Calculated properties

| formula | system | theory | remark | E_vac − E_VBM [eV] |
|---|---|---|---|---|
| AsSbSe2Te | sheet, two layers, parallel, Se over As | PBE+D3(BJ) | doubtful | 5.29 |
| MoSe2 | sheet, two layers, parallel, Se over Se | LDA | - | 5.56 |
| MoS2 | 2D sheet | vdW-DF-cx | - | 5.95 |
| SnZnTe2 | sheet, two layers, parallel, Te over Zn | r²SCAN+D3(BJ) | doubtful | 5.89 |
| WSSe | 2D sheet, bilayer, 180° twist, S on top of Se | HSE06 | doubtful | 4.82 |
| Bi2SSe2 | 2D sheet | HSE06+D3(BJ) | - | 6.42 |
| MoTe2 | 2D sheet, 2L, θ = 180°, Te atop Te | PBE | - | 4.80 |
| SnSSe | sheet, two layers, turned 180°, Se over Se | r²SCAN+D3(BJ) | doubtful | 6.68 |
| InTe | 2D sheet | PBE+D3 | - | 5.47 |
| SnS2 | 2D sheet | r²SCAN+D3(BJ) | - | 7.09 |
| SnZnSe2 | 2D sheet | PBE+D3 | doubtful | 6.17 |
| BiSbSeTe2 | 2D sheet, bilayer, 180° twist, Te on top of Sb | r²SCAN+D3(BJ) | doubtful | 5.09 |
| PtO2 | 2D sheet, bilayer, 180° twist, O above subsurface O | r²SCAN | - | 7.38 |
| Bi2S3 | 2D sheet, parallel-stacked bilayer, S on top of Bi | PBEsol+D3(BJ) | - | 5.87 |
| PbSb2Te4 | sheet | HSEsol | - | 5.46 |
| Sb2SeTe2 | 2D sheet, bilayer, 180° twist, Te on top of Se | HSE06@PBE | doubtful | 5.42 |
| NiClBr | 2D sheet, bilayer, 180° twist, Cl on top of Br | PBE+D3(BJ) | doubtful | 5.42 |
| GaSe | 2D sheet, bilayer, one layer rotated by 180°, Se at the hollow site | HSE06 | - | 5.88 |
| WSeTe | 2D sheet, parallel-stacked bilayer, Se on top of W | PBE+D3(BJ) | doubtful | 4.10 |
| PtSe2 | 2D sheet, bilayer, 180° twist, Se above subsurface Se | r²SCAN | doubtful | 5.17 |
| In2SeS | sheet, two layers, turned 180°, Se over a hollow | PBE+D3(BJ) | doubtful | 6.02 |
| BiAsSe2Te | 2D sheet | HSEsol | doubtful | 6.18 |
| ordered In0.5Ga0.5S | 2D sheet, 2L, θ = 180°, S atop S | PBE+rVV10L | doubtful | 6.44 |
| Sb2Se2Te | 2D sheet, bilayer, 180° twist, Se on top of Te | SCAN | - | 5.39 |